Calculated properties

CrTiF6 [I4/mmm] was studied in derived from the filling of voids (a learned potential's choice of filling), where its specific capacity Q at full K insertion equals 106 mAh/g.